Simulation summary

When Bi at the Sn position (6-fold site) in CuMn2Sn2 (P2/c, monoclinic) (substitution level 1/12) is calculated with r²SCAN, the electronic density of states near the Fermi level (within about 0.4 eV) is 0.523 states/eV per atom, the DOS spin polarization near EF is -27.56 %, the net spin magnetization integrated over the cell is 39.42 μB and the highest spin magnetic moment among all atomic sites is 3.660 μB.
When Cs2KMoBr3Cl3 (Fmm2) is calculated with DD-r²SCANH, the calculated energy band gap is 5.3 eV.
When Rh at the Ga position (site 1 of 2) in gallium selenide (P-6m2, hexagonal) (substitution level 1/16) is calculated with optB88-vdW, the calculated HOMO-LUMO gap is 0.000 eV.
We ran HSE06 on the (100) facet of Cu8Sb (I4/mmm, tetragonal) (thickness t = 7.8 Å) (remark: doubtful) and found that its work function φ is 4.2 eV.
We ran r²SCAN on YbMgSn (P31m) and found that its calculated HOMO-LUMO gap is 0.000 eV.
We ran HSE06 on B at the Ga position (site 2 of 2) in Ga2InP3 (P-4m2, tetragonal) (substitution level 1/16) and found that its calculated widest band gap in the vicinity of the Fermi level is 1.737 eV and its calculated HOMO-LUMO gap is 1.737 eV.
When LaCrCl5F (I4mm) is calculated with r²SCAN, the calculated energy band gap is 2.2 eV.
When LaPt3Sb (I4mm, tetragonal) is calculated with r²SCAN, the average volume per atom is 21 Å3/atom.